[RPBE on rescaled r2SCAN geometries] cobalt [Fm3̄m, no. 225], C-H pair (interstitial C and interstitial H), supercell with 108 lattice sites (remark: not checked against measurements; only an order of magnitude, with no vibrational entropy): log₁₀ K_pair at 100 °C (dilute-limit equilibrium ratio of pair concentration to the product of isolated-solute concentrations, all per host atom) = 1.8, log₁₀ K_pair at 400 °C (dilute-limit equilibrium ratio of pair concentration to the product of isolated-solute concentrations, all per host atom) = 1.6
[PBEsol on rescaled r2SCAN geometries] Cu [Fm-3m], Mo-Mo pair (Mo on Cu's site), 108-site supercell (remark: not checked against measurements; the interaction reaches far, so further shells and periodic images may matter; only an order of magnitude, with no vibrational entropy): log₁₀ K_pair at 100 °C (dilute-limit equilibrium ratio of pair concentration to the product of isolated-solute concentrations, all per host atom) = 15.5, log₁₀ K_pair at 400 °C (dilute-limit equilibrium ratio of pair concentration to the product of isolated-solute concentrations, all per host atom) = 8.9
[RPBE on rescaled r2SCAN geometries] Nb [Im-3m], Ti-O pair (Ti on Nb's site and interstitial O), 108-site supercell (remark: not checked against measurements; only an order of magnitude, with no vibrational entropy): log₁₀ K_pair at 100 °C (dilute-limit equilibrium ratio of pair concentration to the product of isolated-solute concentrations, all per host atom) = 6.8, log₁₀ K_pair at 400 °C (dilute-limit equilibrium ratio of pair concentration to the product of isolated-solute concentrations, all per host atom) = 3.9
[RPBE on rescaled r2SCAN geometries] ruthenium [P6₃/mmc, no. 194], Al-Ti pair (Al on Ru's site and Ti on Ru's site), supercell with 96 lattice sites (remark: not checked against measurements; only an order of magnitude, with no vibrational entropy): log₁₀ K_pair at 100 °C (dilute-limit equilibrium ratio of pair concentration to the product of isolated-solute concentrations, all per host atom) = 1.6, log₁₀ K_pair at 400 °C (dilute-limit equilibrium ratio of pair concentration to the product of isolated-solute concentrations, all per host atom) = 1.4
[RPBE on rescaled r2SCAN geometries] Mo [Im-3m], B-H pair (interstitial B and interstitial H), 108-site supercell (remark: not checked against measurements; only an order of magnitude, with no vibrational entropy): log₁₀ K_pair at 100 °C (dilute-limit equilibrium ratio of pair concentration to the product of isolated-solute concentrations, all per host atom) = 1.8, log₁₀ K_pair at 400 °C (dilute-limit equilibrium ratio of pair concentration to the product of isolated-solute concentrations, all per host atom) = 1.3
[RPBE on rescaled r2SCAN geometries] iridium [Fm3̄m, no. 225], Mn-H pair (Mn on Ir's site and interstitial H), supercell with 108 lattice sites (remark: not checked against measurements; only an order of magnitude, with no vibrational entropy): log₁₀ K_pair at 100 °C (dilute-limit equilibrium ratio of pair concentration to the product of isolated-solute concentrations, all per host atom) = 2.8, log₁₀ K_pair at 400 °C (dilute-limit equilibrium ratio of pair concentration to the product of isolated-solute concentrations, all per host atom) = 2.1
[PBEsol on rescaled r2SCAN geometries] ruthenium aluminide [Pm3̄m, no. 221], Ti-N pair (Ti on Al's site and interstitial N), isostructural with CsCl, 108 atomic sites per supercell (remark: not checked against measurements; only an order of magnitude, with no vibrational entropy): log₁₀ K_pair at 100 °C (dilute-limit equilibrium ratio of pair concentration to the product of isolated-solute concentrations, all per host atom) = 6.6, log₁₀ K_pair at 400 °C (dilute-limit equilibrium ratio of pair concentration to the product of isolated-solute concentrations, all per host atom) = 3.9